Computed values

When K₂MnI₃Cl₃ (Fmm2, no. 42) is calculated with N12 (remark: doubtful: the cell and its end members may not have kept one structure), the mixing energy relative to K₂MnCl₆ and K₂MnI₆ in the Fm-3m structure is 12.34 meV/atom.